TaPd2Zn (space group P4/mmm)
functional: WC
remark: doubtful
average Fermi velocity: 5.492 10⁵ m/s

La3Ge (space group No. 221)
functional: AM05
remark: doubtful
average Fermi velocity: 3.495 10⁵ m/s

Mg2InGa (space group No. 123)
functional: r²SCAN+rVV10
remark: doubtful
average Fermi velocity: 11.06 10⁵ m/s

Sn2AsSe (space group No. 166), on the lattice of Sn2AsTe
functional: WC
remark: doubtful
average Fermi velocity: 6.274 10⁵ m/s

LaCuAs2 (space group No. 166)
functional: optB88-vdW
remark: doubtful
average Fermi velocity: 5.150 10⁵ m/s

WAl2Cu (space group No. 123)
functional: GGA-PBEsol
remark: doubtful
average Fermi velocity: 5.884 10⁵ m/s

Y2TeSe (space group R3m), +0.75% uniaxial strain along [11-20]
functional: r²SCAN
remark: doubtful
average Fermi velocity: 2.863 10⁵ m/s

Ti2ZrC (space group No. 12)
functional: revTPSS
remark: doubtful
average Fermi velocity: 2.259 10⁵ m/s

CaYIr2 (space group P4/mmm)
functional: r²SCAN+rVV10
remark: doubtful
average Fermi velocity: 7.166 10⁵ m/s

L12 Pt3Ag (space group No. 221)
functional: vdW-DF3-opt2
average Fermi velocity: 4.241 10⁵ m/s

Sc2PtAg (space group No. 123)
functional: OFR2
average Fermi velocity: 5.494 10⁵ m/s

Ca2AuPd (space group No. 225)
functional: WC
remark: doubtful
average Fermi velocity: 6.879 10⁵ m/s